Simulation summary

| Crystal | Space group | Method | Mean atomic volume [Å³ per atom] |
|---|---|---|---|
| Au2ZnSiS4 | I-4 | HSE | 20.6 |